First-principles data

crystal & symmetry & method & formation energy [eV/atom] \\
\hline
KLiPdF$_6$ & P312, No. 149 & DFT (r2SCAN) & -2.30 \\